According to DFT-HSE06, Sr2ZnO3 (C2/c) has a computed bandgap energy of 4.2 eV. At the DFT-HSE06 level, Lu2Ti2O5Se2 (I4/mmm) shows a computed bandgap energy of 1.2 eV. At the DFT-HSE06 level, K2MgSnO4 (P2/c) shows a computed bandgap energy of 4.6 eV. According to DFT-HSE06, AsTe3 (P-1) has a computed bandgap energy of 0.4 eV. According to r2SCANh, In7HfV7O28(CO4) (Cm) has a computed bandgap energy of 3.7 eV. At the DFT-HSE06 level, BiP9 (P21/m) shows a computed bandgap energy of 1.8 eV. At the DFT-r2SCAN level, LiSrCaMg2ScN4 (P21/m) shows a computed bandgap energy of 2.7 eV. At the DFT-HSE06 level, MgAu2HfO4 (C2/c) shows a computed bandgap energy of 2.8 eV.